DFT results

[RPBE//rev-vdW-DF2] HCOOH* dissociation into HCO* and OH* on Ru(10-11): forward activation barrier from the adsorbed reactant = 0.12 eV, apparent activation energy relative to the gas-phase reactant = 0.11 eV